DFT results

Task: estimate the HSE06 result for Sr2NbO4 (I4/mmm) (-1% uniaxial strain along [110]) (remark: without LO-TO splitting).
Answer: highest zone-center phonon frequency 621 cm-1